Computed values

LDA (VWN) gives YHg2Ga2 in No. 139 a density of states N(E) averaged over approximately EF ± 0.2 eV of 0.249 states/eV per atom.